rev-vdW-DF2 run on the reaction AlF* + H* → Al* + HF* on Al/Co-terminated CoAl(110) finished: Al-F distance in the transition state (breaking bond) = 4.46 Å, F-H distance in the transition state (forming bond) = 0.95 Å, magnitude of the transition state's imaginary frequency (rigid slab) = 33 cm-1, net Bader charge on the adsorbate in the transition state = 0.76 e, zero-point correction to the forward barrier = 0.05 eV